formula; symmetry; method; result
HgZn3SeTe3; Pmm2; Stillinger-Weber (force field); "VRH shear modulus G 22.17 GPa; isotropic Young's modulus in the Voigt–Reuss–Hill (VRH) scheme 59.03 GPa; Hill-averaged Poisson ratio 0.332; isotropic aggregate V_P 3.723 km s⁻¹; transverse sound velocity v_t of the polycrystalline aggregate 1.869 km s⁻¹; elastic Debye temperature θ_D 205.3 K"
B5P2As2Sb; R3m; PET-MAD-S 1.6 (machine-learned potential); "VRH shear modulus G 120.2 GPa; isotropic Young's modulus in the Voigt–Reuss–Hill (VRH) scheme 279.7 GPa; elastic constant C11 311.3 GPa; elastic constant C12 62.82 GPa; elastic constant C13 37.78 GPa; elastic constant C33 347.2 GPa"
ordered WSe0.25S0.75Te; Cm; PET-OMAD-S+D3(BJ) (machine-learned potential); "VRH shear modulus G 42.89 GPa; isotropic Young's modulus in the Voigt–Reuss–Hill (VRH) scheme 106.4 GPa; highest Γ-point phonon frequency of the simulation cell 388.7 1/cm; enthalpy of mixing ΔH_mix from the Pm end members WSeTe and WSTe 2.796 meV per atom; Hill-averaged Poisson ratio 0.240"
ordered PtSe0.75S0.25; I-42m; SG4; "VRH shear modulus G 23.26 GPa; isotropic Young's modulus in the Voigt–Reuss–Hill (VRH) scheme 65.74 GPa; highest Γ-point phonon frequency of the simulation cell 384.5 1/cm; enthalpy of mixing ΔH_mix from the P42/mmc end members PtS and PtSe 14.91 meV per atom; Hill-averaged Poisson ratio 0.413"
AgCaCuIn; F-43m; PET-OMAD-S (machine-learned potential); "VRH shear modulus G 18.62 GPa; isotropic Young's modulus in the Voigt–Reuss–Hill (VRH) scheme 50.97 GPa; elastic constant C11 83.66 GPa; elastic constant C12 55.05 GPa; elastic constant C44 22.21 GPa; Hill-averaged Poisson ratio 0.368"
ordered In0.5Ga0.25Al0.25Sb; P-4m2; PET-OMat-S+D3(BJ) (machine-learned potential); "VRH shear modulus G 21.23 GPa; isotropic Young's modulus in the Voigt–Reuss–Hill (VRH) scheme 55.03 GPa; elastic constant C11 78.43 GPa; elastic constant C12 20.93 GPa; elastic constant C13 36.10 GPa; elastic constant C33 62.08 GPa"
CsKLi4AsP; Pmm2; PBEsol+D3(BJ); "VRH shear modulus G 14.68 GPa; isotropic Young's modulus in the Voigt–Reuss–Hill (VRH) scheme 36.92 GPa; Hill-averaged Poisson ratio 0.257; isotropic aggregate V_P 3.978 km s⁻¹; transverse sound velocity v_t of the polycrystalline aggregate 2.274 km s⁻¹"
Co2Cu5Ni; I4/mmm; PET-OMat-S (machine-learned potential); "VRH shear modulus G 55.76 GPa; isotropic Young's modulus in the Voigt–Reuss–Hill (VRH) scheme 149.6 GPa; highest Γ-point phonon frequency of the simulation cell 273.3 1/cm; enthalpy of mixing ΔH_mix from the Pm-3m end members Ni3Co and Cu3Co 11.63 meV per atom; Hill-averaged Poisson ratio 0.342; isotropic aggregate V_P 5.096 km s⁻¹"
ordered Ta0.5Nb0.5As; Imm2; LDA; "VRH shear modulus G 102.9 GPa; isotropic Young's modulus in the Voigt–Reuss–Hill (VRH) scheme 262.1 GPa; Hill-averaged Poisson ratio 0.274; isotropic aggregate V_P 5.608 km s⁻¹; transverse sound velocity v_t of the polycrystalline aggregate 3.131 km s⁻¹; elastic Debye temperature θ_D 405.6 K"
Hf2N3Nb2; I4/mmm; MACE-MPA-0 (machine-learned potential); "VRH shear modulus G 108.0 GPa; isotropic Young's modulus in the Voigt–Reuss–Hill (VRH) scheme 284.2 GPa; elastic constant C11 488.4 GPa; elastic constant C12 159.4 GPa; elastic constant C13 164.9 GPa; elastic constant C33 376.6 GPa"
MgHg2ZnTe4; R3m; PBEsol; "VRH shear modulus G 14.55 GPa; isotropic Young's modulus in the Voigt–Reuss–Hill (VRH) scheme 39.09 GPa; elastic constant C11 64.96 GPa; elastic constant C12 32.21 GPa; elastic constant C13 27.76 GPa; elastic constant C33 69.45 GPa"
AlAs6In5; P-4m2; PET-OMat-S (machine-learned potential); "VRH shear modulus G 27.41 GPa; isotropic Young's modulus in the Voigt–Reuss–Hill (VRH) scheme 69.67 GPa; elastic constant C11 92.51 GPa; elastic constant C12 20.63 GPa; elastic constant C13 38.77 GPa; elastic constant C33 74.94 GPa"